{"formula": "monoclinic InGaTe₃", "sg": "Cc", "xc": "r2SCAN meta-GGA", "volumetric mass density [g/cc]": 5.44, "formation energy with respect to competing phases [meV/atom]": 3, "E_coh [eV per atom]": 2.84}